crystal & space group & case & functional & remark & result & experimental value \\
\hline
lanthanum lutetium oxide (LaLuO$_{3}$) & P3m1 & -0.8% biaxial strain in the (0001) plane & SevenNet-0 (machine-learned potential) & - & lowest optical-branch frequency at the BZ center (negative for an imaginary mode) 89.47 1/cm & - \\
zirconium mononitride (ZrN) & P6$_{3}$/mmc & -1.5% biaxial strain in the (0001) plane, other dimensions held & CHGNet 0.3.0 (machine-learned potential) & - & lowest optical-branch frequency at the BZ center (negative for an imaginary mode) 111.6 1/cm & - \\
tungsten telluride (WTe$_{2}$) & - & 2D sheet, +1% biaxial strain in its plane & PBEsol & - & lowest optical-branch frequency at the BZ center (negative for an imaginary mode) 121.8 1/cm & - \\
MnAg & R-3m & - & PET-OMat-S (machine-learned potential) & not the ground state & lowest optical-branch frequency at the BZ center (negative for an imaginary mode) 102.7 1/cm & - \\
indium(II) telluride (InTe) & P6$_{3}$/mmc & +1.6% uniaxial strain along [11-20] & PBE+D3(BJ) & - & lowest optical-branch frequency at the BZ center (negative for an imaginary mode) 16.48 1/cm & - \\
ZrSi$_{2}$O$_{6}$ & C2/c & - & MACE-MPA-0 (machine-learned potential) & - & lowest optical-branch frequency at the BZ center (negative for an imaginary mode) 98.79 1/cm & - \\
ilmenite-type ZnSiO3 & R-3 & - & PBE & - & lowest optical-branch frequency at the BZ center (negative for an imaginary mode) 131.3 1/cm & - \\
ordered InAs$_{0.5}$Sb$_{0.5}$ & P$\bar{4}$m2 & on the lattice of In2PSb & vdW-DF-cx & - & lowest optical-branch frequency at the BZ center (negative for an imaginary mode) 28.34 1/cm & - \\
Si$_{3}$C & P$\bar{4}$m2 & +1.2% biaxial strain in the (001) plane & LDA & - & lowest optical-branch frequency at the BZ center (negative for an imaginary mode) 192.7 1/cm & - \\
Mg2TlInI8 & Cmmm & - & SevenNet-0 (machine-learned potential) & - & lowest optical-branch frequency at the BZ center (negative for an imaginary mode) -46.28 1/cm & - \\
ordered Ga$_{0.5}$Al$_{0.5}$P & R3m & +1.5% biaxial strain in the (0001) plane & PBEsol & - & lowest optical-branch frequency at the BZ center (negative for an imaginary mode) 90.69 1/cm & - \\
Co$_{2}$PdSi$_{6}$ & P$\bar{3}$m1 & - & PET-OMat-S (machine-learned potential) & - & lowest optical-branch frequency at the BZ center (negative for an imaginary mode) 75.14 1/cm & - \\
calcium titanium oxide (CaTiO$_{3}$) & R$\bar{3}$ & - & PBEsol & - & lowest optical-branch frequency at the BZ center (negative for an imaginary mode) 187.5 1/cm; relative permittivity ε$_{r}$ (electronic contribution, averaged over directions) 4.756; directionally averaged long-wavelength refractive index 2.181; birefringence n$_{∥}$ − n$_{⊥}$ relative to the optic axis -0.244 & CaTiO3 (perovskite, Pnma): electronic permittivity 6.3, refractive index 2.34 (natural mineral), size of the birefringence 0.017 (at 589 nm) \\
RbKSn$_{2}$O$_{3}$ & R$\bar{3}$m & +0.5% biaxial strain in the (0001) plane & PBE & - & lowest optical-branch frequency at the BZ center (negative for an imaginary mode) -52.14 1/cm & - \\
nickel monoxide (NiO) & - & 2D sheet, -1% biaxial strain in its plane & PET-OMat-S (machine-learned potential) & - & lowest optical-branch frequency at the BZ center (negative for an imaginary mode) 251.4 1/cm & - \\
niobium monophosphide (NbP) & I4$_{1}$md & +1% biaxial strain in the (100) plane & PBEsol & - & lowest optical-branch frequency at the BZ center (negative for an imaginary mode) 181.4 1/cm & - \\
Ga$_{3}$PAsSb & P3m1 & - & PET-MAD-S 1.6 (machine-learned potential) & - & lowest optical-branch frequency at the BZ center (negative for an imaginary mode) 52.96 1/cm & - \\
ordered Cd$_{0.5}$Zn$_{0.5}$Te & P$\bar{4}$m2 & -1.2% biaxial strain in the (110) plane & PET-OMat-S (machine-learned potential) & - & lowest optical-branch frequency at the BZ center (negative for an imaginary mode) 42.54 1/cm & - \\
beta-cobalt monoaluminide & - & -0.5% biaxial strain in the (110) plane & PBE & - & lowest optical-branch frequency at the BZ center (negative for an imaginary mode) 325.4 1/cm & - \\
cubic tungstic oxide & - & +0.8% biaxial strain in the (001) plane & PET-OMat-S (machine-learned potential) & - & lowest optical-branch frequency at the BZ center (negative for an imaginary mode) -82.21 1/cm & - \\
hexagonal trilithium phosphide & P6$_{3}$/mmc & - & PBEsol & - & lowest optical-branch frequency at the BZ center (negative for an imaginary mode) 132.4 1/cm & - \\
CdHgSSe & P3m1 & - & RPBE+U & - & lowest optical-branch frequency at the BZ center (negative for an imaginary mode) 28.27 1/cm & - \\
InScO$_{3}$ & R3c & - & PBE & - & lowest optical-branch frequency at the BZ center (negative for an imaginary mode) 134.3 1/cm; relative permittivity ε$_{r}$ (electronic contribution, averaged over directions) 4.805 & - \\
Ge2PBr & - & sheet, -1% biaxial strain in its plane & PBEsol & - & lowest optical-branch frequency at the BZ center (negative for an imaginary mode) 43.69 1/cm & - \\